Calculated properties

| Crystal | Symmetry | System | Functional | Result |
|---|---|---|---|---|
| As dopant in Al$_{18}$Ga$_{18}$N$_{36}$ | - | - | VASP (PBE+U) | level above the valence edge 0.4437 eV; barrier to hole capture 0.0138 eV; DLTS peak temperature 207 K; radiative electron capture coefficient 9.53 10⁻¹³ cm³/s |
| Rh$_{5}$Y | P6/mmm, No. 191 | (0001) facet | r2SCAN+rVV10 | surface energy 2.41 J/m2 |